Calculations on Mo3N2 [R3m] with DFT-LDA yield a density of states within about 0.2 eV of the Fermi energy of 0.544 states/eV per atom. With GGA-PBEsol, we obtain for tetragonal Fe2 Pd1 Ru1 [P4/mmm] (-1.5% (100) biaxial strain) (remark: not the ground state) a density of states within about 0.2 eV of the Fermi energy of 1.614 states/eV per atom, a spin polarisation of the electronic states near the Fermi level of -25.57 %, a maximum atom-resolved spin moment of 2.754 Bohr magnetons, a strain energy per atom of 1.221 meV per atom and a mean biaxial stress (tension positive) of -0.777 GPa. With WC+SOC, we obtain for TaMoC2 [P4/mmm] a density of states within about 0.2 eV of the Fermi energy of 0.449 states/eV per atom and a Fermi-surface average of v_F of 6.974 10⁵ m/s. With DFT-LDA, we obtain for hexagonal In1 P1 [P-6m2] a density of states within about 0.2 eV of the Fermi energy of 0.475 states/eV per atom, a Fermi-surface average of v_F of 8.809 10⁵ m/s and an energy per atom referenced to the R-3m structure of 254.2 meV per atom. Calculations on trigonal Pd1 Pt2 [P-3m1] with GGA-PBEsol (remark: doubtful) yield a density of states within about 0.2 eV of the Fermi energy of 1.868 states/eV per atom. With r²SCAN+rVV10, we obtain for tetragonal Co1 O4 Sb1 [I-4m2] a density of states within about 0.2 eV of the Fermi energy of 0.203 states/eV per atom and a spin polarisation of the electronic states near the Fermi level of 15.23 %. With r²SCAN, we obtain for tetragonal La2 O6 Sc1 Ti1 [P4/mmm] a density of states within about 0.2 eV of the Fermi energy of 0.420 states/eV per atom. Calculations on cubic Cl6 K2 Mo1 [Fm-3m] with DFT-LDA yield a density of states within about 0.2 eV of the Fermi energy of 0.462 states/eV per atom, a spin polarisation of the electronic states near the Fermi level of 99.79 % and a maximum atom-resolved spin moment of 1.562 Bohr magnetons. With GGA-PBEsol, we obtain for tetragonal Al1 As1 La1 Zn2 [P4/nmm] (cell parameters taken from LaZn2InAs) a density of states within about 0.2 eV of the Fermi energy of 0.357 states/eV per atom. Calculations on hexagonal S1 Se1 Ta1 [P63mc] with optB88-vdW yield a density of states within about 0.2 eV of the Fermi energy of 0.821 states/eV per atom. Calculations on hexagonal Au2 In1 [P63/mmc] (cell parameters taken from Cu2In) with r²SCAN yield a density of states within about 0.2 eV of the Fermi energy of 0.147 states/eV per atom. Calculations on TiCoPtAl [Pmmm] (-2.4% biaxial strain in the (001) plane, other dimensions held) with GGA-PBEsol yield a density of states within about 0.2 eV of the Fermi energy of 0.752 states/eV per atom, a Fermi-surface average of v_F of 3.195 10⁵ m/s, a spin polarisation of the electronic states near the Fermi level of 23.50 % and a maximum atom-resolved spin moment of 0.747 Bohr magnetons. With SCAN, we obtain for InFeO3 [P63/mmc] (+3.6% shear strain between [0001] and [11-20]) a density of states within about 0.2 eV of the Fermi energy of 0.258 states/eV per atom, a spin polarisation of the electronic states near the Fermi level of 40.55 % and a maximum atom-resolved spin moment of 4.023 Bohr magnetons. Calculations on orthorhombic Nb1 O4 W1 [Cmmm] (+1% (001) biaxial strain) with PW91 yield a density of states within about 0.2 eV of the Fermi energy of 0.516 states/eV per atom. Calculations on tetragonal S2 W1 [P42/mnm] with GGA-PBE yield a density of states within about 0.2 eV of the Fermi energy of 0.522 states/eV per atom. With revPBE, we obtain for ZrTiSe4 [I-4m2] (+4.5% biaxial strain in the (001) plane, other dimensions held) (remark: doubtful) a density of states within about 0.2 eV of the Fermi energy of 0.150 states/eV per atom.